Within HSE06 ΔSCF on r2SCAN+rVV10 geometries, a Zr atom (in C3H9NOZr; bonded to N and O, and to 3 O of the surface) of the adsorbed product of the step (O)2Zr(NEtMe)2* + H2O → (O)2Zr(NEtMe)(OH)* + HNEtMe (earlier: Zr(NEtMe)4 binds at O-H and loses NEtMe as HNEtMe, then the grafted group loses NEtMe as HNEtMe to another O-H) on hydroxylated m-ZrO2(-111) slab with 4.5 bridge-bonded OH per nm² of surface (coverage 0.75 per nm²) (remark: not checked against measurements; the product may have lower forms; less sure for a transition metal in a compound) is found to have a core-level Zr 3d5/2 binding-energy shift (relative to Zr bonded to 4 N in gaseous Zr(NEtMe)4) of 0.24 eV.